Calculated properties

[r2SCAN] monoclinic Ca5Pt2 (space group #15): formation energy = -0.74 eV per atom
[r2SCAN] tetragonal TaPd (space group #129), lead replacing palladium, 1 out of 16: substitution energy = 2.23 eV
[r2SCAN] InGa3 (space group P4mm) (remark: doubtful: this method may have relaxed the cell to another structure than the given one): density of states within about 0.4 eV of the Fermi level = 0.398 states/eV per atom
[HSE06] cubic VW (space group #227), neutral carbon at an interstitial site, 32 atoms/cell: density of states within about 0.4 eV of the Fermi level = 0.679 states/eV per atom
[rVV10] monoclinic ordered Zr0.5Ti0.5Se2 (space group #10), sodium replacing titanium, 12.5% Na-doped: density of states within about 0.4 eV of the Fermi level = 0.291 states/eV per atom
[PET-OMat-S (machine-learned potential)] CeNiZn (space group P-62m), neutral Ni vacancy (6-fold site), 27-atom cell, from the pure elements: formation energy = 1.11 eV
[PBEsol] IrRhZn4Si2, film, in (11-20) orientation,, thickness of about 8 Å, with substitution of the outermost Ir by Co: work function = 4.86 eV
[HSE06] hexagonal Fe2Ga2S5 (space group #194), atomically thin sheet, 2-layer-thick film (remark: not the ground state): ionization potential = 4.97 eV
[PBEsol] PtCu2Ni4 (space group P-1): net magnetic moment = 0.30 μB per atom
[r2SCAN] monoclinic Pd2InF8 (space group #12), chlorine replacing fluorine (site 3 of 3), 1 out of 24: density of states within about 0.4 eV of the Fermi level = 0.237 states/eV per atom
[r2SCAN] hexagonal SrAuAs(11-20) surface (space group #194), 8.9 Å thick layer: ionization potential = 3.83 eV
[HSE06] Ba2SrS3 (space group Immm), (100) surface, 11.0 Å film: calculated smallest direct gap = 2.697 eV
[r2SCAN] tetragonal Sr2Au4Al3Ge (space group #115), neutral aluminum antisite on the germanium site, 40 atoms/cell: density of states within about 0.4 eV of the Fermi level = 0.392 states/eV per atom
[HSE06] Ti5MnIr6 (space group P2/m) (remark: not the ground state): net magnetic moment = 0.35 μB per atom
[LDA] tetragonal Ti2RuB2(100) surface (space group #127), 11.6 Å thick layer: density of states within about 0.2 eV of the Fermi level = 0.623 states/eV per atom
[optB88-vdW] Ti3CoIr2Rh3Al3 (space group Imm2) (remark: doubtful: it includes the strain energy of another functional's geometry): formation energy = -0.94 eV per atom